Simulation summary

Task: estimate the transition-state theory on HSE06-D3(BJ)//r²SCAN+rVV10 result for MoCl5 adsorbed on a full inhibitor layer of 1,2-ethanedithiol (bound by ethanedithiol + NH2* → C2H5S2* + NH3; 3.4 per nm²) on amorphous Si3N4 film surface with NH2 and NH site densities of 4.3 and 4.3 nm⁻², respectively (slab cell with a surface area of 1.16 nm²) (remark: not checked against measurements; one patch of a glass that a learned potential made; the reference layer relaxed to a lower form; the slab has a lower form; with estimated vibrations).
Answer: Arrhenius activation energy of molecular desorption (400 °C) 1.14 eV, log10 of the rate constant of molecular desorption in s⁻¹ (250 °C) 6.7, log10 of the rate constant of molecular desorption in s⁻¹ (400 °C) 9.2 and log10 of the rate constant of molecular desorption in s⁻¹ (550 °C) 10.7

Task: estimate the LAK + Boltzmann transport with a constant relaxation time result for Ni2In3 in P-3m1 (r2SCAN structure) (remark: the same calculation in r2SCAN missed its lab check on Hall coefficients for a constant mean free path).
Answer: ordinary weak-field Hall coefficient at 295 K (negative if electron-like) (field along a) 3.22 ×10⁻¹⁰ m³/C, ordinary weak-field Hall coefficient at 295 K (negative if electron-like) (field along c) 4.60 ×10⁻¹⁰ m³/C and ordinary weak-field Hall coefficient at 295 K (negative if electron-like) (averaged over directions) 3.68 ×10⁻¹⁰ m³/C